DFT results

Task: estimate the r²SCAN result for β-GaS (space group #194).
Answer: bulk modulus 25 GPa
Experimentally, it has a bulk modulus of 37 GPa.

Task: estimate the r²SCAN result for RhIrAl2 (space group Fm-3m).
Answer: bulk modulus 233 GPa

Q: What does r²SCAN give for Zn2Ni (space group #71)?
A: The bulk modulus is 143 GPa.

Q: What does r2SCAN+rVV10 give for Al8MgNO13F3 (space group #2)?
A: The bulk modulus is 136 GPa.